{"formula": "amorphous ternary oxide containing gallium and zinc in a mole ratio of 1 to 2", "case": "O atom (bonded to 2 Ga and 1 Zn; 2.86 Å from the defect) at an O vacancy (charge 0; the missing O was bonded to 1 Ga and 2 Zn; nearest metals Ga at 1.5 Å, Zn at 1.5 Å, Zn at 1.9 Å, Ga at 3.0 Å and Zn at 3.3 Å)", "xc": "r2SCAN", "remark": "such values missed their lab check; a learned potential made the glass", "¹⁷O quadrupole coupling constant (C_Q) [MHz]": 4.38, "asymmetry parameter of the nuclear quadrupole interaction": 0.41}
{"formula": "amorphous In-Ga-Zn oxide (In:Ga:Zn = 1:1:4)", "case": "O atom (bonded to 1 In, 1 Ga and 2 Zn; 3.65 Å from the defect) at an O vacancy holding two H (charge +2; as one H on metal and a hydroxyl; the missing O was bonded to 2 In and 2 Zn; nearest metals In at 1.9 Å, Zn at 2.1 Å, Zn at 2.2 Å, Ga at 3.1 Å and In at 3.2 Å)", "xc": "LAK on r²SCAN geometries", "remark": "such values missed their lab check; a learned potential made the glass", "¹⁷O quadrupole coupling constant (C_Q) [MHz]": 1.97}
{"formula": "a-InGaZnO (In:Ga:Zn = 2:1:2)", "case": "O atom (bonded to 1 In and 2 Ga; 2.66 Å from the defect) at interstitial H (charge -1; as H on metal; nearest metals Ga at 1.6 Å, Ga at 1.9 Å, Zn at 3.1 Å, In at 3.1 Å and Ga at 3.4 Å)", "xc": "HSE06 on r²SCAN geometries", "remark": "such values missed their lab check; a learned potential made the glass; usually not the lowest form at this charge; includes a lasting rearrangement of the glass", "¹⁷O quadrupole coupling constant (C_Q) [MHz]": 5.17}
{"formula": "amorphous In-Ga oxide (In:Ga = 1:5)", "case": "O atom (bonded to 2 Ga at 1.81 to 1.83 Å) (the lower in coupling of 2 such), defect-free, quenched sample 6", "xc": "r²SCAN with semicore states", "remark": "such values missed their lab check; a learned potential made the glass; the sign means little, as η is near 1", "¹⁷O quadrupole coupling constant (C_Q) [MHz]": -4.86}
{"formula": "amorphous ternary oxide containing gallium and zinc in a mole ratio of 1 to 1", "case": "O atom (bonded to 1 Ga and 3 Zn; 3.91 Å from the defect) at an O vacancy holding one H (charge -1; as H on metal; the missing O was bonded to 2 Ga and 1 Zn; nearest metals Ga at 1.4 Å, Ga at 2.0 Å, Zn at 2.0 Å, Ga at 3.3 Å and Ga at 3.5 Å)", "xc": "LAK on r²SCAN geometries", "remark": "such values missed their lab check; a learned potential made the glass; metals trap two of the electrons; includes a lasting rearrangement of the glass", "¹⁷O quadrupole coupling constant (C_Q) [MHz]": -2.82}
{"formula": "a-InGaZnO (In:Ga:Zn = 2:1:1)", "case": "O atom (bonded to 2 In, 1 Ga and 1 Zn; 2.86 Å from the defect) at interstitial H (charge -1; as H on metal; nearest metals In at 1.8 Å, In at 2.1 Å, In at 2.8 Å, Ga at 3.1 Å and In at 3.2 Å)", "xc": "r2SCAN", "remark": "such values missed their lab check; a learned potential made the glass; usually not the lowest form at this charge", "¹⁷O quadrupole coupling constant (C_Q) [MHz]": -3.32, "asymmetry parameter of the nuclear quadrupole interaction": 0.49}
{"formula": "amorphous In-Ga oxide (In:Ga = 3:1)", "case": "O atom (bonded to 4 In at 2.15 to 2.22 Å), defect-free, quenched sample 5", "xc": "r²SCAN with semicore states", "remark": "such values missed their lab check; a learned potential made the glass", "¹⁷O quadrupole coupling constant (C_Q) [MHz]": -1.83}
{"formula": "amorphous In-Zn oxide (In:Zn = 1:2)", "case": "O atom (bonded to 2 In and 2 Zn; 3.92 Å from the defect) at an O vacancy (charge 0; the missing O was bonded to 5 Zn; nearest metals Zn at 1.7 Å, Zn at 1.8 Å, Zn at 2.0 Å, Zn at 2.1 Å and Zn at 2.5 Å)", "xc": "LAK on r²SCAN geometries", "remark": "such values missed their lab check; a learned potential made the glass; it may ionize in a larger cell; the sign means little, as η is near 1", "¹⁷O quadrupole coupling constant (C_Q) [MHz]": -0.66}
{"formula": "amorphous ternary oxide containing indium and gallium in a mole ratio of 1 to 1", "case": "O atom (bonded to 1 In and 3 Ga at 1.88 to 2.25 Å), defect-free quenched configuration #6", "xc": "r²SCAN with semicore states", "remark": "such values missed their lab check; a learned potential made the glass", "¹⁷O quadrupole coupling constant (C_Q) [MHz]": 2.82}
{"formula": "amorphous In-Ga-Zn oxide (In:Ga:Zn = 5:1:6)", "case": "O atom (bonded to 4 Zn at 1.94 to 2.00 Å), defect-free, quenched sample 6", "xc": "LAK on r²SCAN geometries", "remark": "such values missed their lab check; a learned potential made the glass", "¹⁷O quadrupole coupling constant (C_Q) [MHz]": -1.87}
{"formula": "amorphous ternary oxide containing indium and gallium in a mole ratio of 2 to 1", "case": "O atom (bonded to 2 In and 2 Ga; 2.91 Å from the defect) at an O vacancy holding one H (charge -1; as H on metal; the missing O was bonded to 1 In and 2 Ga; nearest metals Ga at 1.7 Å, Ga at 1.9 Å, In at 1.9 Å, In at 3.2 Å and In at 3.3 Å)", "xc": "r2SCAN", "remark": "such values missed their lab check; a learned potential made the glass; it may ionize in a larger cell; metals trap two of the electrons, and in HSE06 such forms are almost never as stable as charge +1", "¹⁷O quadrupole coupling constant (C_Q) [MHz]": 1.86, "asymmetry parameter of the nuclear quadrupole interaction": 0.61}
{"formula": "Ga2O3 in the amorphous phase", "case": "O atom (bonded to 3 Ga; 3.14 Å from the defect) at interstitial H (charge -1; as a hydroxyl; nearest metals Ga at 2.4 Å, Ga at 2.5 Å, Ga at 2.7 Å, Ga at 2.7 Å and Ga at 2.8 Å)", "xc": "HSE06 on r²SCAN geometries", "remark": "such values missed their lab check; a learned potential made the glass; metals trap two of the electrons", "¹⁷O quadrupole coupling constant (C_Q) [MHz]": 5.72}
{"formula": "amorphous ternary oxide containing indium and gallium in a mole ratio of 1 to 2", "case": "O atom (bonded to 2 In and 1 Ga at 1.88 to 2.06 Å), defect-free quenched configuration #3", "xc": "r²SCAN with semicore states", "remark": "such values missed their lab check; a learned potential made the glass", "¹⁷O quadrupole coupling constant (C_Q) [MHz]": 5.43}
{"formula": "amorphous ternary oxide containing indium and zinc in a mole ratio of 1 to 5", "case": "O atom (bonded to 2 In and 2 Zn at 2.01 to 2.21 Å), defect-free quenched configuration #4", "xc": "LAK on r²SCAN geometries", "remark": "such values missed their lab check; a learned potential made the glass", "¹⁷O quadrupole coupling constant (C_Q) [MHz]": 2.27}
{"formula": "a-InGaZnO (In:Ga:Zn = 1:4:1)", "case": "O atom (bonded to 3 Ga; 3.43 Å from the defect) at an O vacancy (charge 0; the missing O was bonded to 2 Ga and 1 Zn; nearest metals Ga at 1.5 Å, Ga at 1.6 Å, Zn at 2.7 Å, Ga at 3.0 Å and Ga at 3.5 Å)", "xc": "LAK on r²SCAN geometries", "remark": "such values missed their lab check; a learned potential made the glass", "¹⁷O quadrupole coupling constant (C_Q) [MHz]": 5.76}
{"formula": "In2O3 in the amorphous phase", "case": "O atom (bonded to 3 In at 2.06 to 2.13 Å), defect-free quenched configuration #7", "xc": "r²SCAN with semicore states", "remark": "such values missed their lab check; a learned potential made the glass", "¹⁷O quadrupole coupling constant (C_Q) [MHz]": 2.10}
{"formula": "amorphous ternary oxide containing indium and zinc in a mole ratio of 2 to 1", "case": "O atom (bonded to 2 In and 2 Zn at 2.02 to 2.19 Å), defect-free quenched configuration #7", "xc": "r²SCAN with semicore states", "remark": "such values missed their lab check; a learned potential made the glass", "¹⁷O quadrupole coupling constant (C_Q) [MHz]": -1.89}
{"formula": "amorphous ternary oxide containing indium and zinc in a mole ratio of 5 to 1", "case": "O atom (bonded to 3 In and 1 Zn; 2.79 Å from the defect) at interstitial H (charge -1; as H on metal; nearest metals In at 1.8 Å, Zn at 1.9 Å, In at 2.8 Å, Zn at 2.9 Å and In at 2.9 Å)", "xc": "r2SCAN", "remark": "such values missed their lab check; a learned potential made the glass; usually not the lowest form at this charge; the sign means little, as η is near 1", "¹⁷O quadrupole coupling constant (C_Q) [MHz]": 2.09, "asymmetry parameter of the nuclear quadrupole interaction": 0.94}
{"formula": "amorphous InGaZnO4 of low density (5.24 g/cm³)", "case": "O atom (bonded to 1 In, 1 Ga and 1 Zn; 2.32 Å from the defect) at interstitial H (charge +1; as a hydroxyl; nearest metals Zn at 2.5 Å, Zn at 2.6 Å, Ga at 3.3 Å, Zn at 3.4 Å and In at 3.4 Å)", "xc": "HSE06 on r²SCAN geometries", "remark": "such values missed their lab check; a learned potential made the glass; includes a lasting rearrangement of the glass", "¹⁷O quadrupole coupling constant (C_Q) [MHz]": 2.36}
{"formula": "amorphous Ga-Zn oxide (Ga:Zn = 2:1)", "case": "O atom (bonded to 2 Ga and 1 Zn at 1.80 to 2.10 Å) (the higher in coupling of 2 such), defect-free, quenched sample 7", "xc": "r²SCAN with semicore states", "remark": "such values missed their lab check; a learned potential made the glass", "¹⁷O quadrupole coupling constant (C_Q) [MHz]": 5.06}
{"formula": "amorphous ternary oxide containing gallium and zinc in a mole ratio of 1 to 5", "case": "O atom (bonded to 1 Ga and 2 Zn at 1.84 to 1.96 Å) (the lower in coupling of 2 such), defect-free quenched configuration #4", "xc": "LAK on r²SCAN geometries", "remark": "such values missed their lab check; a learned potential made the glass", "¹⁷O quadrupole coupling constant (C_Q) [MHz]": 2.46}
{"formula": "a-InGaZnO (In:Ga:Zn = 2:1:3)", "case": "O atom (bonded to 2 In and 1 Zn; to 3 In and 1 Zn without the defect; 3.09 Å from the defect) at interstitial H (charge -1; as H on metal; nearest metals Zn at 1.7 Å, In at 1.9 Å, Zn at 2.9 Å, Zn at 3.4 Å and Ga at 3.5 Å)", "xc": "r2SCAN", "remark": "such values missed their lab check; a learned potential made the glass; usually not the lowest form at this charge; includes a lasting rearrangement of the glass", "¹⁷O quadrupole coupling constant (C_Q) [MHz]": 3.61, "asymmetry parameter of the nuclear quadrupole interaction": 0.84}
{"formula": "amorphous In-Ga-Zn oxide (In:Ga:Zn = 5:1:3)", "case": "O atom (bonded to 3 In and 1 Zn; 3.65 Å from the defect) at interstitial H (charge -1; as H on metal; nearest metals Zn at 1.7 Å, Zn at 1.9 Å, In at 2.3 Å, Ga at 2.4 Å and Zn at 3.1 Å)", "xc": "HSE06 on r²SCAN geometries", "remark": "such values missed their lab check; a learned potential made the glass; usually not the lowest form at this charge; the sign means little, as η is near 1", "¹⁷O quadrupole coupling constant (C_Q) [MHz]": 2.17}
{"formula": "amorphous In-Ga-Zn oxide (In:Ga:Zn = 2:3:1)", "case": "O atom (bonded to 2 In and 1 Zn at 1.90 to 2.23 Å), defect-free, quenched sample 5", "xc": "LAK on r²SCAN geometries", "remark": "such values missed their lab check; a learned potential made the glass; the sign means little, as η is near 1", "¹⁷O quadrupole coupling constant (C_Q) [MHz]": -0.80}
{"formula": "amorphous In-Ga-Zn oxide (In:Ga:Zn = 4:1:1)", "case": "O atom (bonded to 3 In and 1 Zn at 1.97 to 2.31 Å), defect-free, quenched sample 5", "xc": "LAK on r²SCAN geometries", "remark": "such values missed their lab check; a learned potential made the glass", "¹⁷O quadrupole coupling constant (C_Q) [MHz]": -0.87}
{"formula": "a-InGaZnO (In:Ga:Zn = 3:1:1)", "case": "O atom (bonded to 1 In, 1 Ga and 1 Zn; 3.17 Å from the defect) at an O vacancy holding two H (charge 0; as two H on metals; the missing O was bonded to 2 In and 1 Ga; nearest metals In at 1.8 Å, Ga at 2.0 Å, In at 2.9 Å, Zn at 3.1 Å and In at 3.3 Å)", "xc": "r2SCAN", "remark": "such values missed their lab check; a learned potential made the glass; includes a lasting rearrangement of the glass", "¹⁷O quadrupole coupling constant (C_Q) [MHz]": 4.89, "asymmetry parameter of the nuclear quadrupole interaction": 0.74}
{"formula": "a-InGaZnO (In:Ga:Zn = 1:3:6)", "case": "O atom (bonded to 4 Zn; 3.99 Å from the defect) at interstitial H (charge +1; as a hydroxyl; nearest metals Zn at 2.4 Å, Zn at 2.4 Å, Zn at 2.6 Å, Ga at 2.8 Å and Zn at 2.8 Å)", "xc": "HSE06 on r²SCAN geometries", "remark": "such values missed their lab check; a learned potential made the glass; includes a lasting rearrangement of the glass", "¹⁷O quadrupole coupling constant (C_Q) [MHz]": -2.47}
{"formula": "amorphous Ga-Zn oxide (Ga:Zn = 5:1)", "case": "O atom (bonded to 2 Ga and 1 Zn; 2.79 Å from the defect) at an O vacancy holding one H (charge +1; as H on metal; the missing O was bonded to 3 Ga; nearest metals Ga at 1.6 Å, Ga at 1.9 Å, Ga at 3.0 Å, Ga at 3.2 Å and Ga at 3.6 Å)", "xc": "HSE06 on r²SCAN geometries", "remark": "such values missed their lab check; a learned potential made the glass; includes a lasting rearrangement of the glass", "¹⁷O quadrupole coupling constant (C_Q) [MHz]": -6.31}